gas-phase reaction Ti(OMe)4(NHMe2) → Ti(OMe)4 + HNMe2 | ωB97M-V//PBE0-D3(BJ) (remark: not checked against measurements) | free energy change ΔG for the reaction at 298 K, 1 bar: 6 kJ mol⁻¹ | free energy change ΔG for the reaction at 500 K, 1 bar: -30 kJ mol⁻¹
gas-phase reaction GaCl2(NHtBu) → GaCl2(NH2) + Me2C=CH2 | ωB97M-V//PBE0-D3(BJ) (remark: not checked against measurements) | free energy change ΔG for the reaction at 298 K, 1 bar: 10 kJ mol⁻¹ | free energy change ΔG for the reaction at 500 K, 1 bar: -28 kJ mol⁻¹